We ran DFT (r2SCAN) on SrIrCu (space group Imma) and found that its reflectivity for light of wavelength 450 nm is 54 %, its reflectivity for light of wavelength 550 nm is 56 %, its reflectivity for light of wavelength 633 nm is 59 % and its reflectivity for light of wavelength 650 nm is 59 %. When Mg4CuGa5 (space group I4) is calculated with DFT (r2SCAN), the reflectivity for light of wavelength 450 nm is 71 %, the reflectivity for light of wavelength 550 nm is 67 %, the reflectivity for light of wavelength 633 nm is 67 % and the reflectivity for light of wavelength 650 nm is 67 %. We ran r²SCAN+rVV10 on BaAgSe2 (space group P4/nmm) and found that its reflectivity for light of wavelength 450 nm is 19 %, its reflectivity for light of wavelength 550 nm is 12 %, its reflectivity for light of wavelength 633 nm is 21 % and its reflectivity for light of wavelength 650 nm is 26 %. We ran DFT (r2SCAN) on YbGa2Ge3 (space group Cmc21) and found that its reflectivity for light of wavelength 450 nm is 54 %, its reflectivity for light of wavelength 550 nm is 49 %, its reflectivity for light of wavelength 633 nm is 46 % and its reflectivity for light of wavelength 650 nm is 46 %. We ran DFT (r2SCAN) on ordered In0.5Ga0.5 (space group Pmmm) and found that its reflectivity for light of wavelength 450 nm is 91 %, its reflectivity for light of wavelength 550 nm is 91 %, its reflectivity for light of wavelength 633 nm is 90 % and its reflectivity for light of wavelength 650 nm is 90 %. When NiAuSn2 (space group P-3m1) is calculated with DFT (r2SCAN), the reflectivity for light of wavelength 450 nm is 59 %, the reflectivity for light of wavelength 550 nm is 59 %, the reflectivity for light of wavelength 633 nm is 60 % and the reflectivity for light of wavelength 650 nm is 61 %. When ZrTa2Si (space group Cmcm) is calculated with DFT (r2SCAN), the reflectivity for light of wavelength 450 nm is 50 %, the reflectivity for light of wavelength 550 nm is 52 %, the reflectivity for light of wavelength 633 nm is 54 % and the reflectivity for light of wavelength 650 nm is 54 %. We ran DFT (r2SCAN) on Ca2RhIr3As4 (space group P-4m2) and found that its reflectivity for light of wavelength 450 nm is 41 %, its reflectivity for light of wavelength 550 nm is 48 %, its reflectivity for light of wavelength 633 nm is 55 % and its reflectivity for light of wavelength 650 nm is 56 %. When Pt2Al3 (space group P-3m1) is calculated with DFT (r2SCAN), the reflectivity for light of wavelength 450 nm is 46 %, the reflectivity for light of wavelength 550 nm is 40 %, the reflectivity for light of wavelength 633 nm is 38 % and the reflectivity for light of wavelength 650 nm is 38 %. When Rh2ZnGa (space group P4/mmm) is calculated with DFT (r2SCAN), the reflectivity for light of wavelength 450 nm is 50 %, the reflectivity for light of wavelength 550 nm is 50 %, the reflectivity for light of wavelength 633 nm is 49 % and the reflectivity for light of wavelength 650 nm is 49 %. We ran DFT (r2SCAN) on Ca6PdAg (space group I4/mmm) and found that its reflectivity for light of wavelength 450 nm is 52 %, its reflectivity for light of wavelength 550 nm is 74 %, its reflectivity for light of wavelength 633 nm is 78 % and its reflectivity for light of wavelength 650 nm is 78 %. When Y3NiIn3Si2 (space group P-62m) is calculated with DFT (r2SCAN), the reflectivity for light of wavelength 450 nm is 51 %, the reflectivity for light of wavelength 550 nm is 50 %, the reflectivity for light of wavelength 633 nm is 47 % and the reflectivity for light of wavelength 650 nm is 47 %. When ScNi4Si2 (space group P42/mnm) is calculated with DFT (r2SCAN), the reflectivity for light of wavelength 450 nm is 46 %, the reflectivity for light of wavelength 550 nm is 56 %, the reflectivity for light of wavelength 633 nm is 58 % and the reflectivity for light of wavelength 650 nm is 59 %. We ran r²SCAN+rVV10 on Ta3Te2 (space group I4/mmm) and found that its reflectivity for light of wavelength 450 nm is 44 %, its reflectivity for light of wavelength 550 nm is 47 %, its reflectivity for light of wavelength 633 nm is 49 % and its reflectivity for light of wavelength 650 nm is 51 %. When Zr6AlSb2 (space group P-62m) is calculated with DFT (r2SCAN), the reflectivity for light of wavelength 450 nm is 45 %, the reflectivity for light of wavelength 550 nm is 46 %, the reflectivity for light of wavelength 633 nm is 60 % and the reflectivity for light of wavelength 650 nm is 60 %. We ran DFT (r2SCAN) on Ba2PtSi3 (space group Fmmm) and found that its reflectivity for light of wavelength 450 nm is 37 %, its reflectivity for light of wavelength 550 nm is 28 %, its reflectivity for light of wavelength 633 nm is 35 % and its reflectivity for light of wavelength 650 nm is 36 %.